First-principles data

| Crystal | Symmetry | Theory | Result |
|---|---|---|---|
| MgCu8Ca7O16 | P-4m2, No. 115 | HSE | calculated band gap 2.6 eV |
| Fe5SiB2 | I4/mcm, No. 140 | r²SCAN | bulk modulus B0 205 GPa |